ordered In$_{0.5}$Ga$_{0.5}$Se [P$\bar{3}$m1, No. 164], +2.4% (0001) biaxial strain by r2SCAN+rVV10 => E$_{strained}$ − E$_{unstrained}$ 9.105 meV per atom, mean in-plane normal stress in the tension-positive convention 2.223 GPa
PbSiC2 [P3m1], -1.5% biaxial strain in the (10-10) plane by PET-OMat-S (machine-learned potential) => lowest optical-branch frequency at the BZ center (negative for an imaginary mode) 131.9 1/cm
ordered Hf$_{0.6}$Zr$_{0.4}$O$_{2}$ [R$\bar{3}$m, No. 166], +4.5% biaxial strain in (10$\bar{1}$0), no Poisson relaxation by PET-OMat-S (machine-learned potential) => E$_{strained}$ − E$_{unstrained}$ 68.95 meV per atom, mean in-plane normal stress in the tension-positive convention 20.02 GPa
ZrSiC$_{2}$ [P6$_{3}$mc, No. 186] by AM05 => electron band mass 0.45 m0